Compound  Theory  Remark  Cahill–Pohl κ_min at 300 K [W m⁻¹ K⁻¹]  Cahill–Pohl κ_min(T → ∞) [W m⁻¹ K⁻¹]  Longitudinal acoustic velocity [km s⁻¹]  Transverse sound velocity vt [km s⁻¹]
amorphous SiAsSbSe (atomic ratio Si:As:Sb:Se = 9:44:17:30)  r²SCAN+rVV10  a learned potential made the glass; its conductivities tend to be high  0.33  0.33  2.64  1.43
amorphous Hf–Ta–O (29.1 at.% Hf, 3.6 at.% Ta and 67.3 at.% O)  r²SCAN+rVV10  a learned potential made the glass  0.90  0.99  4.68  2.40
amorphous Si–Y–P–O (22.4 at.% Si, 7.8 at.% Y, 3.7 at.% P and 66 at.% O)  r²SCAN+rVV10  a learned potential made the glass  0.97  1.1  5.27  3.10
amorphous Si14As9Te71S6  r²SCAN+rVV10  a learned potential made the glass; its conductivities tend to be high  0.24  0.24  2.19  1.21
amorphous carbon (2.8 g/cc)  r²SCAN+rVV10  a learned potential made the glass  1.9  4.8  14.5  8.85
amorphous Zr–Hf–Ta–O (14.2 at.% Zr, 12 at.% Hf, 6.1 at.% Ta and 67.7 at.% O)  r²SCAN+rVV10  a learned potential made the glass  0.95  1.1  5.00  2.60
amorphous Ge60Ta40 oxide  r²SCAN+rVV10  a learned potential made the glass  0.75  0.80  3.99  2.29
amorphous SiC:H (49 at.% Si, 40 at.% C and 11 at.% H, 2.428 g/cc)  r²SCAN+rVV10  a learned potential made the glass  1.5  2.1  9.11  5.82
amorphous Ta43Zr35La22 oxide  r²SCAN+rVV10  a learned potential made the glass  0.85  0.94  4.69  2.40
amorphous Hf95Al5 oxide  r²SCAN+rVV10  a learned potential made the glass  0.94  1.0  4.88  2.56
amorphous AsSbTe (atomic ratio As:Sb:Te = 32:31:37)  r²SCAN+rVV10  a learned potential made the glass; its conductivities tend to be high  0.27  0.27  2.37  1.26
amorphous Ta54Nb21Zr15Hf10 oxide  r²SCAN+rVV10  a learned potential made the glass  0.82  0.88  4.24  2.39
amorphous In–Sn–Zn–O (14.5 at.% In, 14.1 at.% Sn, 10.6 at.% Zn and 60.7 at.% O)  r²SCAN+rVV10  a learned potential made the glass  0.94  1.1  5.21  2.60
amorphous GeAsSe (atomic ratio Ge:As:Se = 34:29:37)  r²SCAN+rVV10  a learned potential made the glass; its conductivities tend to be high  0.37  0.38  2.84  1.61
amorphous Zr–Ti–Al–Hf–O (10.8 at.% Zr, 9.8 at.% Ti, 9.1 at.% Al, 5.2 at.% Hf and 65.2 at.% O)  r²SCAN+rVV10  a learned potential made the glass  1.1  1.4  6.17  3.20
amorphous SiAsSbSe (atomic ratio Si:As:Sb:Se = 27:7:8:58)  r²SCAN+rVV10  a learned potential made the glass; its conductivities tend to be high  0.29  0.29  2.43  1.32